Simulation summary

- nickel monosilicide (NiSi) (C2): SevenNet-l3i5 (machine-learned potential) (remark: doubtful) ΔE vs. Pmmn order 138.7 meV atom⁻¹